At the DFT-PBEsol level, V_As^{0} in a sheet of Te2As2Se (60-site supercell, all Δμ = 0 relative to the elemental phases) shows a defect formation enthalpy ΔHf of 1.96 eV.
At the DFT-PBEsol level, an InAl8(100) slab (I4/mmm) (slab thickness = 13.2 Å) shows an average nearest-neighbor distance ⟨dNN⟩ of 2.746 Å, a z_max − z_min of the slab's atomic positions of 11.59 Å and a minimum nearest-neighbour distance of 2.600 Å.
At the r²SCAN-L level, a neutral Mg vacancy (site 3 of 4) in Ca3Mg7Ag4 (C2/m) (42-atom cell, from the pure elements) (remark: doubtful: it includes the strain energy of another functional's geometry) shows a defect formation enthalpy ΔHf of 0.94 eV.
According to r²SCAN+D3(BJ), an isolated sheet of Zr4S5SeTe2 (Pm) (2-layer-thick film) (remark: doubtful) has an electron affinity of 5.17 eV.
At the r²SCAN+D3(BJ) level, a rubidium bisulfide(11-20) slab (R3m) (slab thickness = 12.9 Å) shows a γ_surf of 0.28 J/m2.
At the PET-OMat-S+D3(BJ) (machine-learned potential) level, a neutral In vacancy (site 3 of 8) in In8Te3Se4S (P3m1) (48-atom cell, from the pure elements) shows a defect formation enthalpy ΔHf of 2.79 eV.
According to DFT-HSE06, a TaNbMoP3(010) slab (Cm) (slab thickness = 4.9 Å) has a density of states within about 0.2 eV of the Fermi energy of 0.283 states/eV per atom.
According to DFT (LDA), a neutral Si vacancy in Cs2SiH6 (P-3m1) (54-atom cell, from the pure elements) (remark: doubtful: it includes the strain energy of another functional's geometry) has a defect formation enthalpy ΔHf of 2.27 eV.
According to DFT-PBEsol, Ti5Cu3 (Im-3m) has a polycrystalline Poisson's ratio ν (Hill average) of 0.415, a polycrystalline longitudinal sound velocity of 5.215 km s⁻¹, a transverse elastic wave velocity in the polycrystal of 1.991 km s⁻¹ and a Debye temperature ΘD from the average sound velocity of 276.3 K.
At the DFT-HSE06 level, a RbY2TlS4(11-20) slab (P-6m2) (slab thickness = 10.0 Å) shows an ionization potential (IP) of 4.63 eV.
At the optB86b-vdW level, FeMnPtPd2Ni3 (Pm) shows a density of states within about 0.4 eV of the Fermi energy of 1.087 states/eV per atom, a spin polarization around the Fermi energy of -41.55 % and a maximum spin magnetic moment on a single atom of 3.488 Bohr magnetons.
According to DFT-r2SCAN, Zn_Pd in MnP-type palladium monosilicide (Pnma) (1/16 substitution) has a substitution energy of 2.08 eV.